{"formula": "CuFeV4O12", "sg": "P-1", "case": "+1% uniaxial strain along [100]", "xc": "LDA", "distance from O to its farthest first-shell neighbor [Å]": 2.004, "mean ε_trans [%]": 0.124}
{"formula": "kyanite (Al2SiO5)", "xc": "PBE", "distance from O to its farthest first-shell neighbor [Å]": 2.021}
{"formula": "GeHf2O6", "sg": "C222", "xc": "PBEsol", "distance from O to its farthest first-shell neighbor [Å]": 1.931}
{"formula": "Ba2SrTi3O9", "sg": "Cmmm", "case": "-3% biaxial strain in the (001) plane", "xc": "PBEsol", "distance from O to its farthest first-shell neighbor [Å]": 2.019, "out-of-plane strain ε⊥ for the (001) orientation [%]": 2.225}
{"formula": "TiV3O8", "sg": "P2/m", "case": "at 15 GPa", "xc": "r2SCAN", "distance from O to its farthest first-shell neighbor [Å]": 1.949, "volume change [%]": -5.722}
{"formula": "Hf2SnSiO8", "sg": "P-1", "case": "-0.5% biaxial strain in the (010) plane", "xc": "PBEsol", "distance from O to its farthest first-shell neighbor [Å]": 2.124, "out-of-plane strain ε⊥ for the (010) orientation [%]": 0.401}
{"formula": "Cu2GaAlO4", "sg": "P2/m", "case": "at 10 GPa", "xc": "PBE", "distance from O to its farthest first-shell neighbor [Å]": 1.986, "volume change [%]": -5.704}
{"formula": "monoclinic GaAlO3", "sg": "C2/m", "case": "-1.6% uniaxial strain along [100]", "xc": "PBEsol", "distance from O to its farthest first-shell neighbor [Å]": 2.071, "mean ε_trans [%]": 0.480}